DFT results

Q: What does DFT-r2SCAN give for CrFe2NiB4 (Pmma)?
A: The ΔH_f is -0.30 eV atom⁻¹.

Task: estimate the DFT-r2SCAN result for a (130)-oriented MoMn2C2 surface (Cmcm).
Answer: surface energy γ 1.68 J m⁻²

Task: estimate the DFT-r2SCAN result for InWN3 (Pnma).
Answer: theoretical density 8.40 g cm⁻³, decomposition energy (negative if stable) 72 meV atom⁻¹ and cohesion energy 5.20 eV atom⁻¹

Q: What does r²SCAN+rVV10 give for Au2(O2)F6 (P-1)?
A: The average volume per atom is 14.3 Å^3/atom.

Task: estimate the DFT-r2SCAN result for BaSnRuO5 (R3m).
Answer: total magnetic moment per atom 0.00 μ_B/atom

Q: What does r²SCAN+U give for RbFeSiO4 (Pna2_1)?
A: The maximum magnetic moment on an individual atom is 3.79 μ_B, the μ_0M_s is 0.00 T and the min(E_non-FM) − E_FM is -11 meV per magnetic atom.

Task: estimate the DFT-r2SCAN result for SnGeSi2 (R32) (no spin).
Answer: average volume per atom 24.8 Å^3/atom

Q: What does r²SCAN+rVV10 give for YS2 (P2_1/c)?
A: The ΔH_f is -2.04 eV atom⁻¹.

Task: estimate the DFT-r2SCAN result for Sc2Fe3Rh (R-3m).
Answer: shear modulus 70 GPa and Young's modulus (Y) 178 GPa

Task: estimate the r²SCAN+rVV10 result for Ni3GeS5 (P2_1/c).
Answer: average volume per atom 16.5 Å^3/atom

Q: What does r²SCAN+rVV10 give for BiScTe3 (P4/nmm)?
A: The ΔH_f is -0.59 eV atom⁻¹.

Task: estimate the r²SCAN+rVV10 result for In4As2Se3 (C2).
Answer: average volume per atom 28.3 Å^3/atom

Q: What does optB86b-vdW give for Ga2GeSi2Te3 (P-3m1)?
A: The ΔH_f is -0.16 eV atom⁻¹.

Q: What does DFT-r2SCAN give for Tl5PbSi3 (P-3m1)?
A: The theoretical density is 8.75 g cm⁻³, the decomposition energy (negative if stable) is 40 meV atom⁻¹ and the Fermi-level density of states is 0.32 per eV per atom.

Q: What does r²SCAN+U give for MnHfO3 (P63cm)?
A: The noncollinear stabilization energy relative to the most stable collinear configuration is 8.0 meV per magnetic atom, the energy gain of noncollinear order at fixed geometry is 8.3 meV per magnetic atom, the stabilisation energy of non-coplanar magnetic order with respect to the lowest-energy planar or collinear order is 0.0 meV per magnetic atom, the stabilisation energy of the lowest-energy order found (collinear or non-collinear) with respect to the candidate's own magnetic order is 8.0 meV per magnetic atom, the angle between the nearest non-collinear spins is 120 ° and the resultant moment per magnetic site with spin orientations relaxed is 0.00 μ_B.

Task: estimate the DFT-r2SCAN result for Sr2Lu2O5 (Pnma).
Answer: theoretical energy gap 2.87 eV

Q: What does DFT-HSE06 give for Sr2La4Al3Ti2WO18 (P-1)?
A: The ΔH_f is -3.22 eV atom⁻¹.

Q: What does HSE06 fit to orders give for MnF3 (C2/c) (transition: either)?
A: The MFA critical temperature from a fit to magnetic orderings calculated with HSE06 is 82 K and the HSE06 Weiss constant from a fit to ordered spin states is 81 K.
As measured, it has a Curie-Weiss temperature of 8 K.

Task: estimate the DFT-r2SCAN result for BaCuCdAlSe4 (I-4).
Answer: high-frequency dielectric constant ε_∞ (r2SCAN) 7.49

Q: What does r²SCAN+rVV10 give for Nb3Rh2As2 (C2/m)?
A: The ΔH_f is -0.56 eV atom⁻¹.

Q: What does r²SCANh give for Ba2CrOsO6 (P63mc)?
A: The r2SCANh band gap is 2.28 eV and the offset of the lowest direct bandgap above the fundamental bandgap with the r2SCANh hybrid functional is 0.42 eV.

Task: estimate the r²SCAN+rVV10 result for Co5Al2Te3 (P-3m1) (remark: the magnetic order is undecided).
Answer: total magnetic moment per atom 0.33 μ_B/atom

Q: What does DFT-r2SCAN give for Sr2Nb2O5 (Cmcm)?
A: The ΔH_f is -2.88 eV atom⁻¹.

Task: estimate the DFT-r2SCAN result for Gd2NbO5 (P2/c).
Answer: average volume per atom 14.5 Å^3/atom